amorphous indium gallium oxide with an atomic In:Ga ratio of 1:5, Ga atom (neighbours O at 1.78, 1.81 and 1.84 Å; nearest metal Ga at 2.82 Å; 1.47 Å from the defect) at an O vacancy (charge +1; the missing O was bonded to 1 In and 2 Ga; nearest metals Ga at 1.5 Å, Ga at 2.0 Å, In at 2.5 Å, Ga at 3.3 Å and Ga at 3.6 Å) by r2SCAN meta-GGA (remark: not checked against measurements; a learned potential made the glass; this method's Ga and In couplings were 30 to 70% too small in two measured radicals; the isotropic part lacks core polarization; this form is never the stable one in HSE06) => a$_{iso}$ for ⁶⁹Ga 531 MHz, principal value of A(⁶⁹Ga) with the smallest magnitude 479 MHz, intermediate-magnitude principal value of the ⁶⁹Ga hyperfine tensor 484 MHz, gallium-69 principal hyperfine parameter A of largest magnitude 632 MHz
amorphous Ga$_{2}$O$_{3}$, Ga atom (neighbours O at 1.89, 1.93, 1.94 and 1.99 Å; H at 1.62 Å; nearest metal Ga at 2.78 Å; 1.62 Å from the defect) at an O vacancy holding one H (charge 0; as H on metal; the missing O was bonded to 3 Ga; nearest metals Ga at 1.8 Å, Ga at 2.0 Å, Ga at 2.2 Å, Ga at 3.2 Å and Ga at 3.3 Å) by LAK on r²SCAN geometries (remark: not checked against measurements; a learned potential made the glass; the isotropic part lacks core polarization; this form is never the stable one in HSE06) => a$_{iso}$ for ⁶⁹Ga 439 MHz, principal value of A(⁶⁹Ga) with the smallest magnitude 423 MHz, intermediate-magnitude principal value of the ⁶⁹Ga hyperfine tensor 423 MHz, gallium-69 principal hyperfine parameter A of largest magnitude 472 MHz
amorphous InGaZnO4 (cooled at 3 K/ps), Ga atom (neighbours O at 1.82, 1.83, 1.84 and 1.86 Å; nearest metal Ga at 3.04 Å; 2.51 Å from the defect) at interstitial H (charge 0; as H on metal; nearest metals Zn at 1.7 Å, In at 2.4 Å, Ga at 2.5 Å, Ga at 2.6 Å and In at 3.0 Å) by LAK on r²SCAN geometries (remark: a learned potential made the glass; the isotropic part lacks core polarization; this form is never the stable one in HSE06) => a$_{iso}$ for ⁶⁹Ga -24.9 MHz, principal value of A(⁶⁹Ga) with the smallest magnitude -24.5 MHz, intermediate-magnitude principal value of the ⁶⁹Ga hyperfine tensor -25.1 MHz, gallium-69 principal hyperfine parameter A of largest magnitude -25.1 MHz
amorphous gallium zinc oxide with an atomic Ga:Zn ratio of 1:1, Ga atom (neighbours O at 1.81, 1.84, 1.85 and 1.86 Å; nearest metal Ga at 3.05 Å; 4.64 Å from the defect) at an O vacancy (charge +1; the missing O was bonded to 2 Ga and 1 Zn; nearest metals Zn at 1.5 Å, Ga at 1.8 Å, Ga at 3.0 Å, Ga at 3.1 Å and Ga at 3.3 Å) by HSE06 on r²SCAN geometries (remark: not checked against measurements; a learned potential made the glass; this method's Ga and In couplings were 30 to 70% too small in two measured radicals; the isotropic part lacks core polarization; this form is never the stable one in HSE06) => a$_{iso}$ for ⁶⁹Ga 22.9 MHz, principal value of A(⁶⁹Ga) with the smallest magnitude 21.5 MHz, intermediate-magnitude principal value of the ⁶⁹Ga hyperfine tensor 21.8 MHz, gallium-69 principal hyperfine parameter A of largest magnitude 25.5 MHz
amorphous gallium zinc oxide with an atomic Ga:Zn ratio of 5:1, Ga atom (neighbours O at 1.81, 1.90 and 1.94 Å; nearest metal Ga at 3.06 Å; 1.97 Å from the defect) with the most spin in its sphere at an O vacancy (charge +1; the missing O was bonded to 3 Ga; nearest metals Ga at 1.6 Å, Ga at 2.0 Å, Ga at 2.1 Å, Zn at 3.1 Å and Ga at 3.1 Å) by LAK on r²SCAN geometries (remark: not checked against measurements; a learned potential made the glass; the isotropic part lacks core polarization; this form is never the stable one in HSE06) => a$_{iso}$ for ⁶⁹Ga 3363 MHz, principal value of A(⁶⁹Ga) with the smallest magnitude 3284 MHz, intermediate-magnitude principal value of the ⁶⁹Ga hyperfine tensor 3285 MHz, gallium-69 principal hyperfine parameter A of largest magnitude 3520 MHz
a-In–Ga–Zn–O with cation ratio In:Ga:Zn = 1:4:1, Ga atom (neighbours O at 1.79, 1.81 and 1.83 Å; nearest metal Ga at 2.92 Å; 1.91 Å from the defect) at an O vacancy (charge +1; the missing O was bonded to 2 Ga and 1 Zn; nearest metals Ga at 1.8 Å, Ga at 1.9 Å, Zn at 2.2 Å, Zn at 3.6 Å and Zn at 3.7 Å) by HSE06 on r²SCAN geometries (remark: not checked against measurements; a learned potential made the glass; this method's Ga and In couplings were 30 to 70% too small in two measured radicals; the isotropic part lacks core polarization; this form is never the stable one in HSE06) => a$_{iso}$ for ⁶⁹Ga 526 MHz, principal value of A(⁶⁹Ga) with the smallest magnitude 485 MHz, intermediate-magnitude principal value of the ⁶⁹Ga hyperfine tensor 490 MHz, gallium-69 principal hyperfine parameter A of largest magnitude 604 MHz
a-In–Ga–Zn–O with cation ratio In:Ga:Zn = 1:3:2, Ga atom (neighbours O at 1.83, 1.85 and 1.91 Å; H at 1.62 Å; nearest metal Ga at 2.86 Å; 1.62 Å from the defect) at an O vacancy holding one H (charge 0; as H on metal; the missing O was bonded to 1 In and 3 Ga; nearest metals Ga at 1.7 Å, In at 2.2 Å, Ga at 2.3 Å, Ga at 2.4 Å and Ga at 3.0 Å) by r2SCAN meta-GGA (remark: not checked against measurements; a learned potential made the glass; this method's Ga and In couplings were 30 to 70% too small in two measured radicals; the isotropic part lacks core polarization; this form is never the stable one in HSE06) => a$_{iso}$ for ⁶⁹Ga 196 MHz, principal value of A(⁶⁹Ga) with the smallest magnitude 179 MHz, intermediate-magnitude principal value of the ⁶⁹Ga hyperfine tensor 180 MHz, gallium-69 principal hyperfine parameter A of largest magnitude 230 MHz